Simulation summary

## PtAu3 (space group R-3m, rhombohedral), element: Pt
r²SCAN results
mean screening shift of Pt 4f7/2: 0.21 eV

## L12 Pd3Pt, element: Pt
r²SCAN results
mean screening shift of Pt 4f7/2: 0.05 eV